DFT results

Task: estimate the DFT (r2SCAN) result for Cr2 F12 Mg3 (space group P21/c).
Answer: total magnetic moment per atom 0.00 μB per atom

Q: What does DFT (r2SCAN) give for Ni2 Pt1 Ru1 (space group P4/mmm)?
A: The total magnetic moment per atom is 1.09 μB per atom.

Q: What does hybrid DFT (HSE06) give for Mo3 Nb8 O32 Os1 (space group P1) (remark: the magnetic order is undecided)?
A: The total magnetic moment per atom is 0.05 μB per atom.

Q: What does r²SCAN+U give for Ba1 Fe2 O12 Sr3 Ti2 (space group P4/mmm) (remark: the magnetic order is undecided)?
A: The total magnetic moment per atom is 0.40 μB per atom.

Q: What does DFT (r2SCAN) give for Ru9Al7 (space group Pm-3m)?
A: The total magnetic moment per atom is 0.00 μB per atom.

Task: estimate the r²SCAN+rVV10 result for Sn1 Ta2 (space group P4/nmm).
Answer: total magnetic moment per atom 0.00 μB per atom

Task: estimate the r²SCANh result for Cd3 Cu8 Ga1 Gd1 Ge3 Se12 Te4 (space group Cm).
Answer: total magnetic moment per atom 0.22 μB per atom

Task: estimate the DFT (r2SCAN) result for Ca3 Ga2 P4 (space group Pnnm).
Answer: total magnetic moment per atom 0.00 μB per atom

Task: estimate the r²SCAN+rVV10 result for In32P31I (space group P-43m).
Answer: total magnetic moment per atom 0.00 μB per atom

Task: estimate the r²SCAN+rVV10 result for Pb1 S2 (space group I4/mcm).
Answer: total magnetic moment per atom 0.00 μB per atom

Q: What does r²SCAN+rVV10 give for B1 C1 Nb2 (space group Cmcm)?
A: The total magnetic moment per atom is 0.00 μB per atom.

Q: What does DFT (r2SCAN) give for Ce1 Co2 P2 (space group I4/mmm)?
A: The total magnetic moment per atom is 0.00 μB per atom.